Simulation summary

amorphous In-Zn oxide (In:Zn = 1:2), Zn atom (bonded to 4 O at 1.91 to 1.97 Å), defect-free, quenched sample 4 by r²SCAN with semicore states (remark: such values missed their lab check; a learned potential made the glass) -> QCC C_Q for Zn-67 20.7 MHz